| Crystal | Space group | Theory | Result |
|---|---|---|---|
| Ti2Nb2C3Cl2 | R3m | linear response in r2SCAN | dimensionless e-ph coupling constant 0.43 |
| intermetallic LiAuZn2 | Fm-3m | r²SCAN | transport spin polarization (negative if minority spins dominate) 0.00 %; minimum plasma frequency over all directions 8.98 eV; maximum plasma frequency over all directions 8.98 eV; electron mean free path–resistivity product λρ_0 8.5 10⁻¹⁶ Ω m²; product of bulk resistivity and mean free path along the most favourable axis 8.5 10⁻¹⁶ Ω m²; ρ × λ (worst-case axis) 8.5 10⁻¹⁶ Ω m² |